Computed values

According to DFT (r2SCAN), Sr$_{2}$AuCuP$_{2}$ (space group P$\bar{6}$m2) (on the lattice of Sr2NiCuP2) has a DOS within ~0.2 eV of E$_{F}$ of 0.253 states/eV per atom.
According to DFT (r2SCAN), AgCu$_{2}$Al (space group Pm) (+2.4% uniaxial strain along [010]) has a longest Cu–neighbour distance in the first coordination sphere of 2.846 Å and an average strain perpendicular to the loading direction of -1.075 %.
According to DFT-LDA, YFeGa (space group P4/nmm) (+2% biaxial strain in the (110) plane) has a spectral reflectance at 589 nm of 43.53 %, a RI at 589 nm of 2.682, a k (589 nm) of 2.333, a RI at 193 nm of 1.918 and a k (193 nm) of 1.499.
According to DFT (r2SCAN), Cs$_{2}$PbClI$_{3}$ (space group Immm) has an E$_{form}$ of -1.60 eV atom⁻¹.
According to hybrid DFT (HSE06), NiZn$_{13}$ (space group C2/m) has a volume per atom of 14.5 Å³ per atom.
At the DFT (r2SCAN) level, YNiIn (space group P$\bar{6}$2m) shows a lattice parameter a of 7.435 Å, a c of 3.766 Å, a mass per unit volume of 7.252 g/cm³, a mean NN distance of 2.788 Å, a shortest Y nearest-neighbour distance of 2.930 Å and a longest Y–neighbour distance in the first coordination sphere of 3.269 Å. Experiment gives YNiIn (P-62m) a = 7.486, c = 3.784 Å (Fe2P type).
At the PBEsol+DMFT level, V$_{2}$Pt$_{3}$S$_{4}$Se$_{6}$ (space group P3m1) (-1.5% biaxial strain in the (0001) plane) shows a largest long-lived d-shell local moment in the paramagnetic state of 1.247 μB, a largest instantaneous d-electron local moment of 2.053 μB and a quasiparticle mass enhancement 1/Z of 2.015.
At the SevenNet-l3i5 (machine-learned potential) level, Gd$_{2}$HgPtAl$_{8}$Ge$_{4}$ (space group C2/m) shows an E$_{form}$ of -0.46 eV atom⁻¹.
According to HSE06+D3, AgH$_{4}$WNO$_{4}$ (space group I$\bar{4}$) has a photon energy at which the absorption coefficient reaches 10 μm⁻¹ of 6.267 eV, a spectral reflectance at 589 nm of 6.097 %, a RI at 589 nm of 1.656, a k (589 nm) of 0.000, a RI at 193 nm of 2.264 and a k (193 nm) of 0.401.
According to DFT (PBEsol), Sc$_{3}$Au$_{2}$Ga (space group P4/mmm) has a DOS within ~0.2 eV of E$_{F}$ of 0.675 states/eV per atom, a VRH shear modulus G of 41.23 GPa, a VRH Young's modulus of 109.4 GPa, a C11 of 138.2 GPa, a C12 of 86.56 GPa and a C13 of 90.34 GPa.
According to MACE-MPA-0+D3(BJ) (machine-learned potential), InAl3N4 (space group Pm) has a volume per atom of 11.6 Å³ per atom.
At the DFT (PBEsol) level, NbFe2 (space group Fd-3m) (on the lattice of LuFe2) shows a DOS within ~0.2 eV of E$_{F}$ of 1.514 states/eV per atom, an electron spin polarization in an energy window around E$_{F}$ of -11.28 % and a maximum spin magnetic moment on a single atom of 1.738 μB.
At the SevenNet-0+D3(BJ) (machine-learned potential) level, C5H9I4Hg2NO2 (space group P1) shows an E$_{form}$ of -0.48 eV atom⁻¹.
At the DFT (r2SCAN) level, Sn$_{6}$Pb$_{5}$Si$_{5}$ (space group P3m1) shows a calculated bandgap energy of 0.00 eV.
At the hybrid DFT (HSE06) level, chalcopyrite CuAlSe2 (space group I-42d) (+0.5% uniaxial strain along [001]) shows a lattice parameter a of 5.619 Å, a c of 11.09 Å, a mass per unit volume of 4.714 g/cm³, a mean NN distance of 2.411 Å, a shortest Cu nearest-neighbour distance of 2.445 Å and a longest Cu–neighbour distance in the first coordination sphere of 2.445 Å. As measured, unstrained CuAlSe2 (chalcopyrite, I-42d) has a = 5.602, c = 10.95 Å and a density of 4.7 g/cm³.
According to hybrid DFT (HSE06), SC16 gallium arsenide (+1% uniaxial strain along [110]) has an elastic strain energy of 0.795 meV per atom and a uniaxial stress (+ tensile, − compressive) of 1.155 GPa.
According to hybrid DFT (HSE06), CaAu$_{4}$Sn (space group F$\bar{4}$3m) has a calculated bandgap energy of 0.00 eV.
At the rev-vdW-DF2 level, W3S2Se2Te2 (space group P3m1) (-1% biaxial strain in the (0001) plane) shows an elastic strain energy of 3.132 meV per atom and an average of the two in-plane principal stresses (tension taken as positive) of -2.256 GPa.
At the hybrid DFT (HSE06) level, MgPt$_{4}$Ag (space group F$\bar{4}$3m) shows an E$_{form}$ of -0.38 eV atom⁻¹.
At the DFT-LDA level, γ-molybdenum monocarbide shows a C13 of 195.7 GPa, a C33 of 934.4 GPa, a C44 of 289.1 GPa, a Poisson's ratio (Hill) of 0.223, a longitudinal acoustic velocity (polycrystalline average) of 9.170 km s⁻¹ and a shear sound speed (polycrystalline) of 5.473 km s⁻¹. Measurements on MoC (hexagonal) find a Poisson's ratio of 0.204.
At the WC level, Mo$_{3}$Co$_{2}$Ni (space group P$\bar{6}$m2) (on the lattice of Mo3Ru2Ni) shows a net magnetization of 0.19 Bohr magnetons per atom.
At the SevenNet-0 (machine-learned potential) level, GaSc$_{7}$N$_{8}$ (space group R$\bar{3}$m) shows a C44 of 97.25 GPa, a Poisson's ratio (Hill) of 0.277, a longitudinal acoustic velocity (polycrystalline average) of 8.349 km s⁻¹, a shear sound speed (polycrystalline) of 4.639 km s⁻¹ and a Debye characteristic temperature from elastic data of 687.2 K.
According to HLE17, Na$_{2}$MoOCl$_{5}$ (space group I4mm) has a maximum spin magnetic moment on a single atom of 1.004 μB.
At the DFT (r2SCAN) level, Sc$_{6}$MgZnN$_{2}$ (space group R32) shows an E$_{form}$ of -1.01 eV atom⁻¹.